First-principles data

a-SiO2 (4.1 OH/nm²), MoCl5 adsorbed on a full inhibitor layer of tris(dimethylamino)(methyl)silane (bound by SiMe(NMe2)3 + H* → SiC5H15N2* + C2H7N; 1.4 per nm²), less one molecule per cell,, 1.45 nm² cell by transition-state theory on r²SCAN+rVV10 (remark: not checked against measurements; one patch of a glass that a learned potential made; the slab has a lower form; with estimated vibrations) -> activation energy for molecular desorption from the Arrhenius equation at 400 °C 1.28 eV, lg(A/s⁻¹) for desorption of the undissociated molecule, T = 400 °C 18.3, log10 of the rate constant for non-dissociative desorption in s⁻¹ at 250 °C 6.0, log10 of the rate constant for non-dissociative desorption in s⁻¹ at 400 °C 8.8, log10 of the rate constant for non-dissociative desorption in s⁻¹ at 550 °C 10.5
amorphous Si3N4 surface with 4.3 NH2 nm⁻² and 4.3 NH nm⁻², (2,4-dimethylpentadienyl)(ethylcyclopentadienyl)ruthenium adsorbed on a full inhibitor layer of acetylacetone (enol) (bound by Hacac + NH2* → C5H7O2* + NH3; 3.4 per nm²), 1.16 nm² cell by transition-state theory on HSE06-D3(BJ)//r²SCAN+rVV10 (remark: not checked against measurements; one patch of a glass that a learned potential made; the slab has a lower form; with estimated vibrations) -> activation energy for molecular desorption from the Arrhenius equation at 250 °C 0.63 eV, log10 of the rate constant for non-dissociative desorption in s⁻¹ at 150 °C 11.3, log10 of the rate constant for non-dissociative desorption in s⁻¹ at 250 °C 12.8
amorphous Al2O3 with 7.2 F per nm², HfCl4 adsorbed, 1.11 nm² cell by transition-state theory on ωB97M-V//r²SCAN+rVV10 (remark: not checked against measurements; includes a rearrangement of the surface; one patch of a glass that a learned potential made; the slab has a lower form) -> activation energy for molecular desorption from the Arrhenius equation at 250 °C 1.63 eV, log10 of the rate constant for non-dissociative desorption in s⁻¹ at 150 °C -1.5, log10 of the rate constant for non-dissociative desorption in s⁻¹ at 250 °C 2.2, log10 of the rate constant for non-dissociative desorption in s⁻¹ at 350 °C 4.7, log10 of the rate constant for non-dissociative desorption in s⁻¹ at 450 °C 6.5
clean (111) surface of copper, bis(cyclopentadienyl)cobalt adsorbed on a full inhibitor layer of butanethiol (bound by BuSH → C4H9S* + ½ H2; 6.1 per nm²), less one molecule per cell,, 1.48 nm² cell by transition-state theory on optB88-vdW//r²SCAN+rVV10 (remark: not checked against measurements; with estimated vibrations) -> activation energy for molecular desorption from the Arrhenius equation at 250 °C 0.58 eV, log10 of the rate constant for non-dissociative desorption in s⁻¹ at 150 °C 9.5, log10 of the rate constant for non-dissociative desorption in s⁻¹ at 250 °C 10.8, log10 of the rate constant for non-dissociative desorption in s⁻¹ at 350 °C 11.7